DFT results

formula	system	functional	remark	result
a-In2O3	In atom (bonded to 6 O at 2.13 to 2.26 Å), defect-free, quenched sample 4	HSE06 on r2SCAN geometries	such values missed their lab check, which had only other elements; a learned potential made the glass	¹¹⁵In NMR quadrupolar coupling parameter C_Q 124 MHz
amorphous In-Ga-Zn-O (In:Ga:Zn = 2:1:1)	In atom (bonded to 5 O; 3.26 Å from the defect) at interstitial H (charge -1; as H on metal; nearest metals Zn at 1.7 Å, Zn at 1.8 Å, In at 2.1 Å, In at 3.1 Å and In at 3.3 Å)	HSE06 on r2SCAN geometries	such values missed their lab check, which had only other elements; a learned potential made the glass; usually not the lowest form at this charge	¹¹⁵In NMR quadrupolar coupling parameter C_Q 358 MHz
amorphous In-Ga-Zn oxide (In:Ga:Zn = 3:2:1)	In atom (bonded to 5 O at 2.00 to 2.20 Å), defect-free, quenched sample 1	HSE06 on r2SCAN geometries	such values missed their lab check, which had only other elements; a learned potential made the glass	¹¹⁵In NMR quadrupolar coupling parameter C_Q -159 MHz
amorphous In-Ga-Zn-O (In:Ga:Zn = 1:3:2)	In atom (bonded to 5 O; 2.49 Å from the defect) at interstitial H (charge +1; as a hydroxyl; nearest metals Zn at 2.5 Å, In at 2.5 Å, Ga at 2.5 Å, Zn at 2.6 Å and In at 2.7 Å)	LAK on r2SCAN geometries	such values missed their lab check, which had only other elements; a learned potential made the glass	¹¹⁵In NMR quadrupolar coupling parameter C_Q 212 MHz
non-crystalline In-Zn oxide of metal composition In:Zn = 5:1	In atom (bonded to 6 O; 3.90 Å from the defect) at an O vacancy (charge +2; the missing O was bonded to 4 In and 1 Zn; nearest metals Zn at 2.2 Å, In at 2.5 Å, In at 2.6 Å, In at 2.7 Å and In at 2.8 Å)	LAK on r2SCAN geometries	such values missed their lab check, which had only other elements; a learned potential made the glass	¹¹⁵In NMR quadrupolar coupling parameter C_Q 192 MHz
amorphous In-Ga-Zn-O (In:Ga:Zn = 4:2:3)	In atom (bonded to 6 O; 2.76 Å from the defect) at interstitial H (charge -1; as a hydroxyl; nearest metals Zn at 2.4 Å, Zn at 2.6 Å, Ga at 2.7 Å, In at 2.8 Å and In at 2.8 Å)	DFT (r2SCAN)	such values missed their lab check, which had only other elements; a learned potential made the glass; metals trap two of the electrons, and in HSE06 such forms are almost never as stable as charge +1	¹¹⁵In NMR quadrupolar coupling parameter C_Q -97 MHz; asymmetry parameter of the nuclear quadrupole interaction 0.66
low-density amorphous structure of InGaZnO4 at 5.53 grams per cubic centimetre	In atom (bonded to 5 O; 3.93 Å from the defect) at an O vacancy (charge +2; the missing O was bonded to 3 Ga and 1 Zn; nearest metals Ga at 2.1 Å, Zn at 2.3 Å, Ga at 2.4 Å, Ga at 2.4 Å and Ga at 3.1 Å)	HSE06 on r2SCAN geometries	such values missed their lab check, which had only other elements; a learned potential made the glass	¹¹⁵In NMR quadrupolar coupling parameter C_Q 84 MHz
amorphous In-Ga-Zn-O (In:Ga:Zn = 5:1:6)	In atom (bonded to 6 O; 3.32 Å from the defect) at interstitial H (charge -1; as H on metal; nearest metals In at 1.8 Å, Zn at 2.2 Å, Zn at 2.5 Å, Zn at 3.2 Å and In at 3.3 Å)	HSE06 on r2SCAN geometries	such values missed their lab check, which had only other elements; a learned potential made the glass; usually not the lowest form at this charge	¹¹⁵In NMR quadrupolar coupling parameter C_Q 175 MHz
amorphous In-Ga-Zn-O (In:Ga:Zn = 3:1:1)	In atom (bonded to 5 O; 2.80 Å from the defect) at interstitial H (charge -1; as H on metal; nearest metals In at 2.0 Å, In at 2.0 Å, In at 2.8 Å, In at 2.9 Å and In at 3.0 Å)	LAK on r2SCAN geometries	such values missed their lab check, which had only other elements; a learned potential made the glass; usually not the lowest form at this charge; includes a lasting rearrangement of the glass	¹¹⁵In NMR quadrupolar coupling parameter C_Q 234 MHz
amorphous In-Ga-Zn-O (In:Ga:Zn = 1:1:2)	In atom (with a share of the trapped electrons; neighbours O at 2.12, 2.20, 2.35, 2.39 and 2.44 Å; nearest metal In at 2.74 Å; 2.7 Å from the defect) at interstitial H (charge -1; as a hydroxyl; nearest metals Ga at 2.4 Å, In at 2.7 Å, In at 2.8 Å, Zn at 3.0 Å and In at 3.0 Å)	DFT (r2SCAN)	such values missed their lab check, which had only other elements; a learned potential made the glass; it may ionize in a larger cell; metals trap two of the electrons, and in HSE06 such forms are almost never as stable as charge +1; includes a lasting rearrangement of the glass	¹¹⁵In NMR quadrupolar coupling parameter C_Q -311 MHz; asymmetry parameter of the nuclear quadrupole interaction 0.68
amorphous In-Ga-Zn oxide (In:Ga:Zn = 3:1:2)	In atom (bonded to 6 O; 3.69 Å from the defect) at interstitial H (charge -1; as H on metal; nearest metals In at 1.7 Å, In at 3.1 Å, In at 3.3 Å, Ga at 3.6 Å and Zn at 3.7 Å)	LAK on r2SCAN geometries	such values missed their lab check, which had only other elements; a learned potential made the glass; usually not the lowest form at this charge	¹¹⁵In NMR quadrupolar coupling parameter C_Q 222 MHz
amorphous In-Ga-Zn-O (In:Ga:Zn = 10:1:1)	In atom (bonded to 5 O; 3.28 Å from the defect) at an O vacancy (charge +2; the missing O was bonded to 3 In and 1 Zn; nearest metals In at 2.5 Å, In at 2.5 Å, In at 2.6 Å, Zn at 2.7 Å and In at 3.3 Å)	HSE06 on r2SCAN geometries	such values missed their lab check, which had only other elements; a learned potential made the glass	¹¹⁵In NMR quadrupolar coupling parameter C_Q 153 MHz
non-crystalline In-Zn oxide of metal composition In:Zn = 1:1	In atom (with a share of the trapped electrons; neighbours O at 2.07, 2.22, 2.23 and 2.27 Å; nearest metal Zn at 2.80 Å; 3.29 Å from the defect) at interstitial H (charge -1; as a hydroxyl; nearest metals In at 2.6 Å, In at 2.7 Å, In at 2.7 Å, Zn at 2.9 Å and Zn at 3.1 Å)	DFT (r2SCAN)	such values missed their lab check, which had only other elements; a learned potential made the glass; metals trap two of the electrons, and in HSE06 such forms are almost never as stable as charge +1; includes a lasting rearrangement of the glass	¹¹⁵In NMR quadrupolar coupling parameter C_Q -125 MHz; asymmetry parameter of the nuclear quadrupole interaction 0.37
amorphous In-Ga oxide (In:Ga = 1:1)	In atom (bonded to 6 O; 2.73 Å from the defect) at interstitial H (charge +1; as a hydroxyl; nearest metals In at 2.7 Å, In at 2.7 Å, In at 2.7 Å, Ga at 3.0 Å and In at 3.3 Å)	LAK on r2SCAN geometries	such values missed their lab check, which had only other elements; a learned potential made the glass	¹¹⁵In NMR quadrupolar coupling parameter C_Q 144 MHz
non-crystalline In-Zn oxide of metal composition In:Zn = 2:1	In atom (bonded to 5 O at 2.08 to 2.27 Å), defect-free, quenched sample 2	DFT (r2SCAN)	such values missed their lab check, which had only other elements; a learned potential made the glass	¹¹⁵In NMR quadrupolar coupling parameter C_Q 282 MHz; asymmetry parameter of the nuclear quadrupole interaction 0.85
amorphous In-Ga-Zn-O (In:Ga:Zn = 2:1:2)	In atom (bonded to 5 O at 2.07 to 2.23 Å), defect-free, quenched sample 2	r2SCAN with semicore states	such values missed their lab check, which had only other elements; a learned potential made the glass	¹¹⁵In NMR quadrupolar coupling parameter C_Q 297 MHz
amorphous In-Ga-Zn-O (In:Ga:Zn = 1:1:4)	In atom (with a share of the trapped electrons; neighbours O at 2.07, 2.09 and 2.27 Å; nearest metal Zn at 2.45 Å; 4.27 Å from the defect) at interstitial H (charge -1; as a hydroxyl; nearest metals Ga at 2.5 Å, Zn at 2.6 Å, Zn at 2.6 Å, In at 2.6 Å and Zn at 2.7 Å)	DFT (r2SCAN)	such values missed their lab check, which had only other elements; a learned potential made the glass; it may ionize in a larger cell; metals trap two of the electrons, and in HSE06 such forms are almost never as stable as charge +1	¹¹⁵In NMR quadrupolar coupling parameter C_Q -469 MHz; asymmetry parameter of the nuclear quadrupole interaction 0.68
amorphous In-Ga-Zn-O (In:Ga:Zn = 5:1:3)	In atom (bonded to 5 O; 3.15 Å from the defect) at interstitial H (charge -1; as H on metal; nearest metals Zn at 1.7 Å, In at 1.7 Å, Zn at 2.5 Å, In at 3.1 Å and In at 3.3 Å)	LAK on r2SCAN geometries	such values missed their lab check, which had only other elements; a learned potential made the glass; usually not the lowest form at this charge	¹¹⁵In NMR quadrupolar coupling parameter C_Q -209 MHz
non-crystalline In-Zn oxide of metal composition In:Zn = 1:3	In atom (neighbours O at 2.06, 2.14, 2.22 and 2.28 Å; H at 1.77 Å; nearest metal Zn at 3.04 Å; 1.77 Å from the defect) at an O vacancy holding two H (charge 0; as two H on metals; the missing O was bonded to 3 In and 1 Zn; nearest metals In at 2.1 Å, Zn at 2.1 Å, In at 2.2 Å, In at 2.6 Å and Zn at 2.9 Å)	HSE06 on r2SCAN geometries	such values missed their lab check, which had only other elements; a learned potential made the glass	¹¹⁵In NMR quadrupolar coupling parameter C_Q -293 MHz; asymmetry parameter of the nuclear quadrupole interaction 0.69
amorphous In-Ga-Zn-O (In:Ga:Zn = 2:3:1)	In atom (bonded to 6 O at 2.08 to 2.37 Å), defect-free, quenched sample 2	DFT (r2SCAN)	such values missed their lab check, which had only other elements; a learned potential made the glass	¹¹⁵In NMR quadrupolar coupling parameter C_Q 197 MHz; asymmetry parameter of the nuclear quadrupole interaction 0.78
amorphous In-Ga-Zn oxide (In:Ga:Zn = 4:1:1)	In atom (bonded to 5 O; 3.55 Å from the defect) at interstitial H (charge -1; as a hydroxyl; nearest metals Zn at 2.3 Å, In at 2.5 Å, In at 2.6 Å, In at 2.6 Å and In at 2.8 Å)	DFT (r2SCAN)	such values missed their lab check, which had only other elements; a learned potential made the glass; it may ionize in a larger cell; metals trap two of the electrons, and in HSE06 such forms are almost never as stable as charge +1	¹¹⁵In NMR quadrupolar coupling parameter C_Q -226 MHz; asymmetry parameter of the nuclear quadrupole interaction 0.88
amorphous In-Ga-Zn-O (In:Ga:Zn = 1:3:6)	In atom (bonded to 5 O at 2.06 to 2.21 Å), defect-free, quenched sample 3	r2SCAN with semicore states	such values missed their lab check, which had only other elements; a learned potential made the glass	¹¹⁵In NMR quadrupolar coupling parameter C_Q 282 MHz
non-crystalline In-Ga oxide of metal composition In:Ga = 3:1	In atom (bonded to 6 O at 2.06 to 2.48 Å), defect-free, quenched sample 4	HSE06 on r2SCAN geometries	such values missed their lab check, which had only other elements; a learned potential made the glass	¹¹⁵In NMR quadrupolar coupling parameter C_Q -236 MHz
amorphous In-Ga-Zn oxide (In:Ga:Zn = 1:2:1)	In atom (bonded to 5 O; to 6 O without the defect; 2.47 Å from the defect) at an O vacancy (charge +2; the missing O was bonded to 3 In; nearest metals In at 2.3 Å, In at 2.5 Å, In at 2.7 Å, Ga at 3.3 Å and Ga at 3.9 Å)	DFT (r2SCAN)	such values missed their lab check, which had only other elements; a learned potential made the glass	¹¹⁵In NMR quadrupolar coupling parameter C_Q -330 MHz; asymmetry parameter of the nuclear quadrupole interaction 0.26
amorphous In-Ga-Zn-O (In:Ga:Zn = 1:4:1)	In atom (with a share of the trapped electrons; neighbours O at 2.10, 2.13 and 2.59 Å; nearest metal In at 2.88 Å; 2.77 Å from the defect) at interstitial H (charge -1; as a hydroxyl; nearest metals Ga at 2.6 Å, In at 2.7 Å, In at 2.8 Å, In at 2.9 Å and Zn at 2.9 Å)	HSE06 on r2SCAN geometries	such values missed their lab check, which had only other elements; a learned potential made the glass; metals trap two of the electrons, and in HSE06 such forms are almost never as stable as charge +1; includes a lasting rearrangement of the glass	¹¹⁵In NMR quadrupolar coupling parameter C_Q -517 MHz; asymmetry parameter of the nuclear quadrupole interaction 0.89